According to DFT-PBEsol, a single Ag adatom at a close-packed step on the Cu(100) surface (remark: the same calculation in r2SCAN+rVV10 missed its lab check on barriers) has a migration barrier on the upper terrace, by hopping of 0.455 eV, an edge-diffusion activation barrier at the lower step edge (hop mechanism) of 0.264 eV, a step-down diffusion barrier via the hopping mechanism, relative to the upper-edge site of 0.712 eV, an Ehrlich–Schwoebel barrier for hopping (step-descent saddle energy minus terrace saddle energy) of 0.314 eV, a step-down diffusion barrier via atomic exchange, relative to the upper-edge site of 0.771 eV and an ESB for descent by exchange (descent transition state relative to terrace transition state) of 0.372 eV.